DFT results

[DFT (LDA)] Ag2AlGaTe4 [I-4] (remark: doubtful: it includes the strain energy of another functional's geometry): mixing enthalpy with respect to I-42d AgAlTe2 and I-42d AgGaTe2 = 1.093 meV atom⁻¹